Calculated properties

Task: estimate the WC result for LiPtCdGa (F-43m, cubic).
Answer: density of states within about 0.2 eV of the Fermi energy 0.291 states/eV per atom and average v_F 10.91 10⁵ m/s

Q: What does DFT (PBE) give for VNbO4 (I-4m2, tetragonal)?
A: The density of states within about 0.2 eV of the Fermi energy is 0.512 states/eV per atom, the spin polarisation of the electronic states near the Fermi level is 88.84 % and the largest on-site spin moment is 1.711 Bohr magnetons.

Task: estimate the DFT (r2SCAN) result for LaCu2Sn2 (P4/nmm, tetragonal) (remark: doubtful: the k-mesh, or the interpolation on it, may be too coarse).
Answer: density of states within about 0.2 eV of the Fermi energy 0.321 states/eV per atom

Task: estimate the SCAN result for rhombohedral antimony (R-3m, rhombohedral) (-1.2% uniaxial strain along [0001]) (remark: doubtful: the k-mesh, or the interpolation on it, may be too coarse).
Answer: density of states within about 0.2 eV of the Fermi energy 0.087 states/eV per atom

Task: estimate the DFT (r2SCAN) result for Hg2AsBr (P3m1, trigonal).
Answer: density of states within about 0.2 eV of the Fermi energy 0.134 states/eV per atom

Task: estimate the PBE+D3(BJ) result for 1T-titanium ditelluride (P-3m1, trigonal) (-1.2% uniaxial strain along [1-100]).
Answer: density of states within about 0.2 eV of the Fermi energy 0.477 states/eV per atom, average v_F 4.643 10⁵ m/s, E_strain 0.958 meV atom⁻¹ and tension-positive uniaxial stress -0.947 GPa

Q: What does PBE+D3(BJ) give for TiMoS4 (P2/m, monoclinic) (+3% biaxial strain in the (001) plane, other dimensions held)?
A: The density of states within about 0.2 eV of the Fermi energy is 0.632 states/eV per atom, the E_strain is 16.40 meV atom⁻¹ and the mean biaxial stress (tension positive) is 4.842 GPa.

Q: What does LDA (VWN) give for NbMo7 (Im-3m, cubic)?
A: The density of states within about 0.2 eV of the Fermi energy is 0.578 states/eV per atom.

Task: estimate the PBE+D3(BJ) result for Li2Cl3 (R-3c, rhombohedral).
Answer: density of states within about 0.2 eV of the Fermi energy 0.715 states/eV per atom

Task: estimate the DFT (PBEsol) result for V4CN3 (Pmmm).
Answer: density of states within about 0.2 eV of the Fermi energy 0.737 states/eV per atom

Task: estimate the revTPSS result for NiCo2SiGe (P3m1, trigonal) (+2.25% shear strain between [11-20] and [0001]).
Answer: density of states within about 0.2 eV of the Fermi energy 0.760 states/eV per atom

Task: estimate the PBE+D3(BJ) result for In4Te2SeS (I-4m2, tetragonal) (+4.5% biaxial strain in the (001) plane).
Answer: density of states within about 0.2 eV of the Fermi energy 0.401 states/eV per atom

Q: What does DFT (LDA) give for TiSi2C3 (P3m1) (at 5 GPa)?
A: The density of states within about 0.2 eV of the Fermi energy is 0.337 states/eV per atom.

Q: What does DFT (PBE) give for PtCuAl (P3m1, trigonal)?
A: The density of states within about 0.2 eV of the Fermi energy is 0.444 states/eV per atom, the average v_F is 6.919 10⁵ m/s, the unscreened plasma energy averaged over polarisation directions is 6.808 eV, the intraband plasma frequency ω_p (E ∥ ab) is 6.463 eV, the Drude plasma energy ħω_p along the c axis is 7.449 eV and the directionally averaged resistivity–mean free path product is 8.473 10⁻¹⁶ Ω m².

Task: estimate the AM05 result for Ti3CoPd2Ge3 (Amm2, orthorhombic) (-0.5% uniaxial strain along [100]).
Answer: density of states within about 0.2 eV of the Fermi energy 0.746 states/eV per atom

Q: What does DFT (PBEsol) give for Pd2Ni2GeSi3 (Pm, monoclinic) (+3% biaxial strain in the (001) plane)?
A: The density of states within about 0.2 eV of the Fermi energy is 0.263 states/eV per atom, the E_strain is 15.04 meV atom⁻¹ and the mean biaxial stress (tension positive) is 6.011 GPa.